Simulation summary

r2SCAN+SOC gives Y3Sb2Te [P-3m1] a formation energy from the elements of -1.50 eV per atom.
HSE06 hybrid DFT gives Mg2CdZnO4 [P-4m2] (remark: doubtful: it includes the strain energy of another functional's geometry) a formation energy from the elements of -1.97 eV per atom.
HSE06 hybrid DFT gives ReAlSn [I4mm, No. 107] a formation energy from the elements of -0.13 eV per atom.
PET-OMat-S (machine-learned potential) gives ZrCo3Si2 [P6/mmm, No. 191] a formation energy from the elements of -0.68 eV per atom.
PBEsol+D3(BJ) predicts that Ba3STe2 [I4/mmm, No. 139] has a formation energy from the elements of -1.88 eV per atom.
r2SCAN+rVV10+SOC predicts that BaCa3Sn8 [R32, No. 155] has a formation energy from the elements of -0.40 eV per atom.
optB88-vdW predicts that RuAsSe [P21/c, No. 14] (remark: doubtful: it includes the strain energy of another functional's geometry) has a formation energy from the elements of -0.35 eV per atom.
HSE06 hybrid DFT predicts that MoNi3Zn2 [P4/mmm, No. 123] (remark: doubtful: it includes the strain energy of another functional's geometry) has a formation energy from the elements of -0.12 eV per atom.
r2SCAN+SOC gives WPt [Pmma] a formation energy from the elements of -0.22 eV per atom.
SCAN+rVV10 predicts that CsNbF6 [R-3m, No. 166] has a formation energy from the elements of -3.42 eV per atom.
DFT (PBEsol) predicts that ErRh2PtB [P4/mmm, No. 123] has a formation energy from the elements of -0.78 eV per atom.
DFT-LDA predicts that BaY3Al8 [P3m1, No. 156] (remark: doubtful: it includes the strain energy of another functional's geometry) has a formation energy from the elements of -0.42 eV per atom.